Formula & Space group & Theory & Remark & Excess enthalpy over a mechanical mixture of P21/m KGeF$_{2}$Cl and P21/m KGeF$_{2}$I [meV/atom] \\
\hline
K$_{2}$Ge$_{2}$F$_{4}$ICl & Pm, No. 6 & DFT-HSE06 & doubtful: it includes the strain energy of another functional's geometry & 9.823 \\